First-principles data

| Formula | Theory | Smallest distance between two Rh atoms [Å] |
|---|---|---|
| Σ5 (001) twist grain boundary in fcc Rh | r2SCAN | 2.46 |